Calculated properties

rMS-RPBEl predicts that Ta₃VPd₄ [#107] (remark: doubtful: it includes the strain energy of another functional's geometry) has an enthalpy of mixing ΔH_mix from the P4/nmm end members TaPd and VPd of 15.63 meV atom⁻¹.